DFT results

## rhombohedral CdPb6STe6 (space group R3m), -0.5% (0001) biaxial strain
DFT-PBEsol results
elastic strain energy: 0.336 meV atom⁻¹
mean in-plane stress (negative in compression): -0.324 GPa

## trigonal CuTiB (space group P-3m1), +3% (0001) biaxial strain
DFT-r2SCAN results
elastic strain energy: 19.28 meV atom⁻¹
mean in-plane stress (negative in compression): 8.620 GPa

## rhombohedral MgCN2 (space group R-3m), -3% axial strain along [0001] at fixed cross-section
PET-OMat-S (machine-learned potential) results
elastic strain energy: 11.43 meV atom⁻¹
uniaxial stress (+ tensile, − compressive): -11.03 GPa

## Pt2Mo-type VNi2 (space group Immm), +2.4% biaxial strain in the (001) plane
MEAM (force field) results
remark: doubtful: it relaxed to a cell whose proportions differ from the given one's by over 8%
elastic strain energy: 15.60 meV atom⁻¹
mean in-plane stress (negative in compression): 8.284 GPa

## tetragonal AgPt5 (space group P4/mmm), (100) plane strained biaxially by +1.6%, remaining dimensions unchanged
MACE-MPA-0 (machine-learned potential) results
elastic strain energy: 10.78 meV atom⁻¹
mean in-plane stress (negative in compression): 6.431 GPa

## orthorhombic Co3Ag3Mo2 (space group Amm2), +1.5% axial strain in the [010] direction
EAM (force field) results
elastic strain energy: 1.258 meV atom⁻¹
uniaxial stress (+ tensile, − compressive): 1.752 GPa

## orthorhombic NiMn5 (space group Amm2), +2% axial strain in the [010] direction
MEAM (force field) results
elastic strain energy: 1.880 meV atom⁻¹
uniaxial stress (+ tensile, − compressive): 2.373 GPa

## cubic Sr4Te3S (space group Pm-3m), -1% axial strain in the [001] direction
PET-OMat-S (machine-learned potential) results
elastic strain energy: 0.903 meV atom⁻¹
uniaxial stress (+ tensile, − compressive): -0.822 GPa

## Al3Ga3S6TeSe2 (space group Cm), +1% biaxial strain in the (001) plane
PET-OMAD-S (machine-learned potential) results
elastic strain energy: 1.035 meV atom⁻¹
mean in-plane stress (negative in compression): 0.725 GPa

## orthorhombic Mn6CrTi5 (space group Immm), +3% axial strain in the [010] direction
MACE-MPA-0 (machine-learned potential) results
elastic strain energy: 9.015 meV atom⁻¹
uniaxial stress (+ tensile, − compressive): 7.159 GPa

## tetragonal ZnAg4Sc5 (space group P4/mmm), -1.5% axial strain in the [110] direction
DFT-r2SCAN results
remark: doubtful
elastic strain energy: 1.125 meV atom⁻¹

## tetragonal VTiO4 (space group I-4m2), (001) plane strained biaxially by +1.5%, remaining dimensions unchanged
PET-OMat-S (machine-learned potential) results
elastic strain energy: 6.744 meV atom⁻¹
mean in-plane stress (negative in compression): 5.904 GPa